- Co5Al4 (space group I4/mmm), at the lattice parameters of Fe4Co5: PBEsol (remark: doubtful) spin polarization around the Fermi energy -41.22 %
- Au2CuSn4 (space group C2/m), at 0.5 GPa: r2SCAN longest Sn–neighbour distance in the first coordination sphere 3.372 angstrom, dilatation ΔV/V -0.667 %
- BiSn2Pd8 (space group C2/m), +1.6% strain applied along the [100] axis: HSE06 atomic volume 17.0 Å³ per atom
- LuLaS3 (space group Pnma): r2SCAN+D4 calculated Eg^dir 2.684 eV